- V_O with added H near the a-Al2O3/a-SiO2 interface, 0.6 Å into the amorphous Al2O3 from interface 1: HISS (remark: one site in one model; a lower structure may be missing; the passivant doesn't stay bonded at the defect; includes a wider rearrangement of the stack; an unsure charge correction; its depth differs with its charge; not checked against measurements) binding energy (positive if bound) relative to a free H atom (Fermi level at the VBM of amorphous Al2O3) 5.39 eV
- amorphous In-Ga-Zn oxide (In:Ga:Zn = 1:3:6), Zn atom (neighbours O at 1.94, 1.97 and 2.04 Å; H at 1.69 Å; nearest metal Zn at 2.92 Å; 1.69 Å from the defect) at interstitial H (charge -1; as H on metal; nearest metals Zn at 1.7 Å, Zn at 1.7 Å, Ga at 2.6 Å, Zn at 2.7 Å and Ga at 3.0 Å): r²SCAN (remark: not checked against measurements; a learned potential made the glass; usually not the lowest form at this charge; without the cell's charged background, about 0.2 eV higher per unit of positive charge; with the core hole its sign may differ) initial-state Zn 1s binding-energy shift (relative to its element's mean in the defect-free film) 0.25 eV, initial-state Zn 1s binding-energy shift (relative to the same atom without the defect) -0.23 eV
- wz-GaN with a cation-site Dy concentration of 16.7%, stress-free, one quasi-random Ga40Dy8N48 cell: LDA (remark: the same calculation in r2SCAN+rVV10 missed its lab check) optical permittivity perpendicular to c 6.16, optical permittivity along c 6.28
- the reaction Co(CH2CHCH)* → Co* + CH2CHCH* on Co(0001): RPBE//rev-vdW-DF2 (remark: this method puts whole depositions too far uphill) reaction energy (each species adsorbed separately) -0.11 eV
- gas-phase dissociative ionization e⁻ + InH2(NHtBu) → InH(NHtBu)⁺ + H + 2 e⁻: PBE0-D3(BJ)//ωB97X-D3(BJ) (remark: not checked against measurements) thermochemical threshold energy at 0 K 9.10 eV
- a C dangling bond (backed by three C, a C on a Si site of the top layer) near the interface of SiO2 on the polar faces of 4H-SiC (model 4), 1.1 Å into the 4H-SiC from interface 1, the Si face, (0001), of 4H-SiC against SiO2: TASK (remark: one site in one model; one charge is only metastable; the same calculation in HSE06 failed its lab check) transition level above valence band of 4H-SiC (0/-1) 3.08 eV
- the gas-phase reaction Cu(iPr-fmd)2 → Cu(iPr-fmd) + iPr-fmd, iPr-fmd: N,N'-diisopropylformamidinato: a collision-limit estimate on ωB97M(2)//PBE0-D3(BJ) (remark: not checked against measurements) log10 of an upper bound on the high-pressure rate constant in s⁻¹ (200 °C) -6.4, log10 of an upper bound on the high-pressure rate constant in s⁻¹ (300 °C) -1.6, log10 of an upper bound on the high-pressure rate constant in s⁻¹ (400 °C) 1.8
- baddeleyite-type hafnium dioxide, hafnium-site chromium (CrHf), charge +1, spin 1/2, about C1 symmetry, nucleus: O with 1 Cr at 1.64 Å and 2 Hf at 2.40 to 2.52 Å, 1.64 Å from the atom with the most spin: HSE06 isotropic ¹⁷O hyperfine coupling a 14.8 MHz, axial ¹⁷O hyperfine coupling b (A∥ = a + 2b) -8.66 MHz, quadrupole coupling eQVzz/h of ¹⁷O 1.21 MHz, field-gradient asymmetry η 0.73, net spin on the atom (in its Voronoi cell) -0.171 electrons, net s spin on the atom (in its PAW sphere) -0.003 electrons
- clean (001)-oriented Si0.5Ge0.5 surface with a 2×1 surface unit cell, reaction BH3(g) → BH2* + H* (dissociative adsorption) at the two atoms of one dimer (bare Si and bare Si), 2.46 nm² cell: RPBE//r2SCAN+rVV10 (remark: not checked against measurements; one random arrangement of the alloy) adsorption energy before reaction (negative if bound) -1.59 eV, reaction energy (from the separated reactants to the product) -1.53 eV
- rhombohedral indium gallium zinc oxide (space group R3m), ordered model: HSE06 on-site force constant of Zn (softest direction) 10.7 eV/Å², on-site force constant of Zn (intermediate direction) 10.7 eV/Å², on-site force constant of Zn (stiffest direction) 11.0 eV/Å²
- Σ3 [1-10] (11-1)/(-1-15) asymmetrical tilt grain boundary in diamond-structure carbon: HSE06 (remark: from thin grains and few k-points, so it can be tenths of an eV off; the two grains' band edges are offset, which narrows the gap; a lower structure may exist; the boundary was relaxed in a higher electronic state) calculated band gap 2.62 eV, highest occupied level relative to the bulk valence band maximum -0.07 eV, lowest empty level relative to the bulk conduction band minimum -2.71 eV
- gas-phase dissociation Mo(NtBu)2Me⁺ → Mo(NtBu)2⁺ + CH3: ωB97M-V//ωB97X-D3(BJ) (remark: not checked against measurements) dissociation energy at 0 K 2.63 eV
- 4H-silicon carbide, silicon-on-carbon antisite (SiC), 4H polytype, charge +1, spin 1/2, on the quasi-cubic site of C, about C1 symmetry, nucleus: C with 4 Si at 1.85 to 1.90 Å, 3.18 Å from the atom with the most spin: DD-PBE0 on HSE06 geometries isotropic ¹³C hyperfine coupling a 3.66 MHz, axial ¹³C hyperfine coupling b (A∥ = a + 2b) 3.71 MHz, net spin on the atom (in its Voronoi cell) 0.032 electrons
- elementary step *BH → *B + *H on W(110): RPBE//rev-vdW-DF2 (remark: not checked against measurements) reaction energy (each species adsorbed separately) 0.05 eV
- In-Ga-Zn oxide (amorphous, 2:1:2 metal atomic ratio), O atom (neighbours Ga at 1.80 Å (which has 5 O), Zn at 1.94 Å (4 O), In at 2.08 Å (6 O)), defect-free, quenched sample 2, 1 eV broadening, energy scale calibrated to ZnO's measured peak: r2SCAN with half a core hole (remark: such values missed their lab check; a learned potential made the glass) onset of the O K-edge absorption (where the cross-section reaches 0.25 Mb) 532.76 eV, centroid of the O K-edge absorption (over 528 to 548 eV) 538.91 eV, peak energy of the O K-edge absorption (1st of 3 peaks) 534.9 eV, peak energy of the O K-edge absorption (2nd of 3 peaks) 538.2 eV, peak energy of the O K-edge absorption (3rd of 3 peaks) 540.7 eV
- pristine Mo(110), inhibitor layer of trimethylamine (bound by NMe3 → C3H8N* + ½ H2), 1.54 nm² cell: rev-vdW-DF2//r2SCAN+rVV10 (remark: r2SCAN+rVV10 missed its lab check on layers' densities and losses; its electronic state is in doubt) reaction energy per added molecule (from 0 to 0.7 per nm²) -1.29 eV, reaction energy per added molecule (from 0.7 to 1.3 per nm²) -1.08 eV, reaction energy per added molecule (from 1.3 to 2 per nm²) -0.88 eV, reaction energy per added molecule (from 2 to 2.6 per nm²) -0.84 eV, reaction energy per added molecule (from 2.6 to 3.3 per nm²) -0.55 eV, reaction energy per added molecule (from 3.3 to 3.9 per nm²) 0.08 eV
- gas-phase reaction GaBr3(AsH3) → GaBr3 + AsH3: PBE0-D3(BJ) Ga-As distance to the leaving ligand in the reactant 2.591 Å, total Wiberg-Mayer bond order to the leaving ligand 0.53, relaxed force constant of the bond that breaks 53 N/m, Bader charge on the leaving ligand in the reactant 0.20 e, electronic dissociation energy to unrelaxed fragments 89 kJ/mol
- AsH3 on hydroxylated rutile SnO2(110) (4.7 terminal OH, 4.7 bridging OH per nm²), coverage 0.78 per nm², reacted: split into AsH2 (on O) and H (on O), 1 As-H bond opened: RPBE-D3//r2SCAN+rVV10 (remark: not checked against measurements; electrons probably enter the slab's conduction band, so it's sensitive to the cell and method; depends on the slab's thickness; other products may be lower) reactive adsorption energy from the gas (negative if exothermic) 0.02 eV
- two-atom system of uncharged S and Te in free space, lowest electronic state found, positive if the Te end is positive: scalar-relativistic r2SCAN dipole moment (2.2 Å apart) 1.47 D
- the gas-phase ion-pair formation e⁻ + B(SiMe3)Cl2 → BCl2⁻ + SiMe3⁺ + e⁻: ωB97M-V//ωB97X-D3(BJ) (remark: not checked against measurements) thermochemical threshold energy at 0 K 8.57 eV
- gaseous ZrF2Cl, name: chlorodifluorozirconium: ωB97M-V//ωB97X-D3(BJ) (remark: not checked against measurements) adiabatic ionization energy 7.91 eV, vertical electron affinity 1.08 eV, adiabatic electron affinity 1.15 eV, anion vertical detachment energy 1.21 eV
- In-Ga-Zn oxide (amorphous, 5:1:3 metal atomic ratio), O atom (bonded to 1 In and 3 Zn; 3.59 Å from the defect) at interstitial H (charge -1; as a hydroxyl; nearest metals Ga at 2.4 Å, Ga at 2.5 Å, In at 2.6 Å, Zn at 3.0 Å and In at 3.1 Å): LAK on r2SCAN geometries (remark: such values missed their lab check; a learned potential made the glass; it may ionize in a larger cell; metals trap two of the electrons, and in HSE06 such forms are almost never as stable as charge +1; includes a lasting rearrangement of the glass) quadrupole coupling C_Q of ¹⁷O 2.28 MHz
- gas-phase reaction ZrCl2(OH)2 → ZrCl2(OH) + OH: PBE0-D3(BJ) (remark: not checked against measurements) bond dissociation enthalpy at 298 K 510.7 kJ/mol, reaction entropy at 298 K and 1 bar 145 J/(mol K)
- TiN (100), bare, reaction [C5H4N]* + Ru(EtCp)2 → EtCp* + [C5H4N]Ru(EtCp)* (Ru(EtCp)2 = bis(ethylcyclopentadienyl)ruthenium) at a full inhibitor layer of pyridine (bound by pyridine → C5H4N* + ½ H2; 4.5 per nm²), less one molecule per cell,, 1.78 nm² cell: rev-vdW-DF2//r2SCAN+rVV10 (remark: not checked against measurements; a structure isn't fully relaxed; from a constrained structure, not a true saddle) transition-state energy (relative to the separated reactants) 5.60 eV